At the DD-PBE0 on HSE06 geometries level, a N-on-O substitution (N(O)) in MgO (charge +2, spin 1/2, about C2v symmetry, nucleus: O with 6 Mg at 2.10 to 2.16 Å, 2.72 Å from the atom with the most spin, mean of 4 alike) (remark: this charge is never the stable one; the sign means little, as η is near 1) shows a quadrupole coupling eQVzz/h of ¹⁷O of 0.81 MHz.
At the r2SCAN on HSE06 geometries level, Cu on Ti's site in rutile TiO2 (space group P42/mnm) (charge +2, spin 5/2, about C1 symmetry, nucleus: O with 2 Ti at 1.89 to 1.99 Å and 1 Cu at 1.96 Å, 1.96 Å from the atom with the most spin, mean of 2 alike) (remark: a lower, rearranged state exists) shows a quadrupole coupling eQVzz/h of ¹⁷O of -4.45 MHz and a net spin on the atom (in its Voronoi cell) of 0.172 electrons.
According to r2SCAN on HSE06 geometries, an Al-on-Hf substitution (Al(Hf)) in polar orthorhombic HfO₂ (space group Pca2₁) (charge 0, spin 1/2, about C1 symmetry, nucleus: O with 3 Hf at 2.02 to 2.10 Å, 2.8 Å from the atom with the most spin) (remark: a lower, rearranged state exists; the electron may be partly the host's own) has a quadrupole coupling eQVzz/h of ¹⁷O of -1.08 MHz and a net spin on the atom (in its Voronoi cell) of 0.018 electrons.
At the DD-PBE0 on HSE06 geometries level, an interstitial Fe atom (Feᵢ) in sapphire (Al₂O₃) (charge 0, spin 1, about S6 symmetry, nucleus: O with 4 Al at 1.85 to 2.05 Å and 1 Fe at 2.13 Å, 2.13 Å from the atom with the most spin, mean of 6 alike) (remark: the sign means little, as η is near 1) shows a quadrupole coupling eQVzz/h of ¹⁷O of 1.40 MHz.
According to r2SCAN on HSE06 geometries, the Zn-vacancy pair (Zn(In)–v(In)) in bixbyite In₂O₃ (charge -1, spin 1/2, on the In site with 6 O at a mean 2.18 Å and the In site with 6 O at a mean 2.19 Å, about C1 symmetry, nucleus: O with 1 O at 1.31 Å and 1 In at 2.47 Å, with the most spin) has a quadrupole coupling eQVzz/h of ¹⁷O of 15.2 MHz and a net spin on the atom (in its Voronoi cell) of 0.532 electrons.
According to r2SCAN on HSE06 geometries, C on Si's site next to interstitial Cu in alpha-quartz SiO2 (space group P3221) (charge 0, spin 1/2, about C2 symmetry, nucleus: O with 1 C at 1.28 Å and 1 Si at 1.67 Å, 2.82 Å from the atom with the most spin, mean of 2 alike) (remark: the sign means little, as η is near 1) has a quadrupole coupling eQVzz/h of ¹⁷O of -7.33 MHz.
According to r2SCAN on HSE06 geometries, a vacancy of Si in HfSiO4 (space group I41/amd) (charge 0, spin 1, about C1 symmetry, nucleus: O with 1 O at 1.21 Å and 2 Hf at 2.39 to 2.64 Å, 1.21 Å from the atom with the most spin) (remark: a lower, rearranged state exists; the state is in doubt) has a quadrupole coupling eQVzz/h of ¹⁷O of -10.9 MHz and a net spin on the atom (in its Voronoi cell) of 0.736 electrons.
According to r2SCAN on HSE06 geometries, a Fe-on-Sn substitution (Fe(Sn)) in tetragonal rutile SnO₂ (charge -1, spin 5/2, about D2h symmetry, nucleus: O with 2 Sn at 2.04 Å and 1 Fe at 2.05 Å, 2.05 Å from the atom with the most spin, mean of 2 alike) has a quadrupole coupling eQVzz/h of ¹⁷O of 5.81 MHz and a net spin on the atom (in its Voronoi cell) of 0.096 electrons.
At the HSE06 level, the Sn-Zn pair (Sn(In)–Zn(Ga)) in ZnGaInO₄ (space group P2/m) (Ga and Zn ordered in rows, charge +1, spin 1/2, on the In site with 6 O at a mean 2.19 Å, about Cs symmetry, nucleus: O with 1 Zn at 2.00 Å and 3 In at 2.16 to 2.17 Å, 2.89 Å from the atom with the most spin, mean of 2 alike) (remark: the sign means little, as η is near 1) shows a quadrupole coupling eQVzz/h of ¹⁷O of 0.56 MHz and a field-gradient asymmetry η of 0.99.
According to r2SCAN on HSE06 geometries, a vacancy of Ge in rutile GeO2 (space group P42/mnm) (charge -1, spin 1/2, about Cs symmetry, nucleus: O with 1 O at 1.33 Å and 2 Ge at 1.93 to 2.03 Å, 1.33 Å from the atom with the most spin) (remark: the state is in doubt) has a quadrupole coupling eQVzz/h of ¹⁷O of -12.6 MHz and a net spin on the atom (in its Voronoi cell) of 0.159 electrons.
At the r2SCAN on HSE06 geometries level, interstitial O in cubic Y2O3 (space group Ia-3) (charge +1, spin 1/2, about C1 symmetry, nucleus: O with 4 Y at 2.22 to 2.33 Å, 2.94 Å from the atom with the most spin) shows a quadrupole coupling eQVzz/h of ¹⁷O of -1.08 MHz and a net spin on the atom (in its Voronoi cell) of 0.029 electrons.
At the r2SCAN on HSE06 geometries level, a Se-on-O substitution (Se(O)) in ZnO (charge +1, spin 1/2, about C1 symmetry, nucleus: O with 4 Zn at 1.93 to 2.02 Å, 3.21 Å from the atom with the most spin) shows a quadrupole coupling eQVzz/h of ¹⁷O of -1.02 MHz and a net spin on the atom (in its Voronoi cell) of 0.079 electrons.
According to r2SCAN on HSE06 geometries, Al on Zr's site in HfZrO4 (space group Pc) (polar orthorhombic phase, Hf and Zr in alternate (001) planes, charge 0, spin 1/2, about C1 symmetry, nucleus: O with 2 Zr at 2.00 to 2.26 Å and 1 Hf at 2.13 Å, 2.68 Å from the atom with the most spin) (remark: a lower, rearranged state exists) has a quadrupole coupling eQVzz/h of ¹⁷O of 1.60 MHz and a net spin on the atom (in its Voronoi cell) of 0.065 electrons.
At the r2SCAN on HSE06 geometries level, a vacancy of Si in Si2N2O (space group Cmc21) (charge +1, spin 1/2, about C1 symmetry, nucleus: O with 1 Si at 1.64 Å, with the most spin) (remark: the state is in doubt) shows a quadrupole coupling eQVzz/h of ¹⁷O of -12.1 MHz and a net spin on the atom (in its Voronoi cell) of 0.735 electrons.
According to r2SCAN on HSE06 geometries, a Co-on-Ga substitution (Co(Ga)) in beta-Ga₂O₃ (charge +1, spin 1/2, on the Ga site with 6 O at a mean 2.00 Å, about Cs symmetry, nucleus: O with 3 Ga at 1.91 to 2.10 Å and 1 Co at 1.95 Å, 1.95 Å from the atom with the most spin, mean of 2 alike) has a quadrupole coupling eQVzz/h of ¹⁷O of -3.88 MHz and a net spin on the atom (in its Voronoi cell) of -0.015 electrons.
At the r2SCAN on HSE06 geometries level, Fe on Zr's site in monoclinic ZrO2 (space group P21/c) (charge 0, spin 2, about C1 symmetry, nucleus: O with 1 Fe at 1.82 Å and 2 Zr at 2.15 to 2.20 Å, 1.82 Å from the atom with the most spin) (remark: the ground state is unsure) shows a quadrupole coupling eQVzz/h of ¹⁷O of -5.00 MHz and a net spin on the atom (in its Voronoi cell) of 0.111 electrons.
At the r2SCAN on HSE06 geometries level, the O-vacancy pair (O(N)–v(N)) in β-Si₃N₄ (space group P6₃/m) (charge -1, spin 1/2, on the N site with 3 Si at a mean 1.73 Å and the N site with 3 Si at a mean 1.74 Å, about Cs symmetry, nucleus: O with 2 Si at 1.64 to 1.65 Å, part of the defect, 2.77 Å from the atom with the most spin) shows a quadrupole coupling eQVzz/h of ¹⁷O of -5.27 MHz and a net spin on the atom (in its Voronoi cell) of 0.027 electrons.
According to r2SCAN on HSE06 geometries, O on a lattice site (O(C)) in cubic diamond (C) (charge +1, spin 1/2, about C3v symmetry, nucleus: O with 3 C at 1.53 Å, part of the defect, 2.11 Å from the atom with the most spin) has a quadrupole coupling eQVzz/h of ¹⁷O of 12.9 MHz and a net spin on the atom (in its Voronoi cell) of 0.083 electrons.